Calculated properties

Th3ScAs4 (Pm-3m) / PBEsol (remark: doubtful) / energy of mixing from ThAs and ScAs in the Fm-3m structure 75.48 meV/atom
MgCdZn6O8 (Imm2, orthorhombic) / HSE06@PBE / calculated band gap 2.51 eV
WSSe (P-3m1, trigonal), I dopant on a Se site (ISe), 1-in-8 replacement / PBE+D3(BJ) / lattice constant a 3.222 Å / lattice constant c 12.63 Å / mean distance from the doped site to its 3 nearest neighbours 2.783 Å / change in volume per atom 1.701 %
Hg2AsI (R3m), (11-20) surface, 6.7 Å film / PBEsol / surface energy 0.11 J/m²
In2Ga3AlSb6 (P3m1), neutral In vacancy (site 2 of 2), 36-atom cell, from the pure elements / SevenNet-0 (machine-learned potential) / defect formation energy 1.10 eV
PdNiGeSi (Pmn21, orthorhombic), (100)-oriented surface, thickness t = 8.4 Å / PBE / surface energy 1.28 J/m²
CdP2SnS6 (R-3, rhombohedral), isolated sheet, thickness of 3 layers / HSE06@PBE / calculated smallest direct gap 2.335 eV
HfZrO4 (P-4m2), neutral Hf interstitial, 24-atom cell / LDA / calculated widest gap near the Fermi level 2.181 eV / calculated gap between filled and empty levels 0.645 eV
TaNbC2 (P4/mmm, tetragonal), (110)-oriented surface, thickness t = 8.9 Å / LDA / work function 3.80 eV
Li2TiO3 (Immm, orthorhombic), neutral vacancy on the Ti sublattice (VTi), calculated in a cell of 30 atoms / PBEsol / net spin moment of the cell 4 μB / largest spin moment on one atom 0.439 μB
beta-Sn (I41/amd), (100) surface, 8.9 Å film / SevenNet-l3i5 (machine-learned potential) / surface energy 0.25 J/m² [expt.: Sn (I41/amd): mean surface energy 0.68 J/m² (at the melting point)]
GeSiO4 (P21/c), (001) surface, 9.4 Å film / SevenNet-0 (machine-learned potential) / surface energy 1.37 J/m²